Simulation summary

BiBr2S2Sb [P-1] | LAK (remark: doubtful: it includes the strain energy of another functional's geometry) | ΔE_mix vs. C2/m SbSBr and C2/m BiSBr -12.18 meV atom⁻¹